crystal, symmetry, case, method, remark, result
FeBaTeO6, P312, -, r2SCAN+U and HSE06, -, highest polar longitudinal frequency 697 cm-1
MgCu2O4, I41/a, -, r2SCAN meta-GGA, -, formation energy -1.3 eV/atom
CoAlO3, R-3, at 300 K, r2SCAN+U, -, lattice thermal conductivity 43 W/(m K); isotopically pure lattice thermal conductivity 44 W/(m K); lattice thermal conductivity in 100 nm grains 22 W/(m K); lattice thermal diffusivity 14 mm²/s; isochoric heat capacity 3.13 MJ/(m³ K); heat capacity weighted anharmonic linewidth percent of frequency 0.47
WAlScO6, P-31c, -, r2SCAN meta-GGA, -, "rms displacement at 298 K (O, c) 0.072 Å; rms displacement at 298 K (O, perpendicular to c) 0.068 Å"
ScOI, C2/m, 600 K, r2SCAN+rVV10, -, lattice thermal conductivity 2.0 W/(m K); isotopically pure lattice thermal conductivity 2.0 W/(m K); lattice thermal conductivity in 100 nm grains 1.8 W/(m K); lattice thermal diffusivity 1.1 mm²/s; isochoric heat capacity 1.77 MJ/(m³ K); heat capacity weighted anharmonic linewidth percent of frequency 4.3
Ba2PN3, P-1, -, r2SCAN meta-GGA, without LO-TO splitting, highest zone-center phonon frequency 922 cm-1
PdAg2P2O7, C2/c, p-type transport, r2SCAN + SOC, "The undoped crystal's own electrons and holes change the coefficient by 10 μV/K or more up to 10¹⁸ per cm³ at 900 K, and the second set's often at heavier doping and lower temperature too. Those values hang on the gap, and on giving electrons and holes the same relaxation time. r2SCAN usually makes a gap too narrow. HSE06 gives these bands a gap of 3.13 eV", Seebeck coefficient at 300 K (doping 1e+18 per cm³) 642 μV/K; Seebeck coefficient at 300 K (doping 1e+19 per cm³) 445 μV/K; Seebeck coefficient at 300 K (doping 1e+20 per cm³) 256 μV/K; Seebeck coefficient at 300 K (doping 1e+21 per cm³) 105 μV/K
PbAs2O6, P-31m, 300 K, r2SCAN meta-GGA, -, median free path (heat carriers) 13 nm; median speed (heat carriers) 3.0 km/s; median lifetime (heat carriers) 3.3 ps